crystal, symmetry, case, functional, result
monoclinic Be2MgSe3, "Cc, No. 9", at a temperature of 600 K, r²SCAN, κ_ph 8.7 W m-1 K-1; κ_L (isotopically pure) 9.1 W m-1 K-1; κ_lat (grain size 100 nm) 5.3 W m-1 K-1; lattice component of thermal diffusivity 4.4 mm²/s; volumetric specific heat at constant volume 1.99 MJ/(m³ K); anharmonic phonon linewidth as a percentage of phonon frequency (weighted by heat capacity) 1.7
monoclinic PdTa2S6, "C2/m, No. 12", -, HSE06+SOC, intrinsic Seebeck coefficient at 300 K with DOS scattering 480 μV K⁻¹; intrinsic Seebeck coefficient at 600 K with DOS scattering 238 μV K⁻¹; intrinsic Seebeck coefficient at 900 K with DOS scattering 161 μV K⁻¹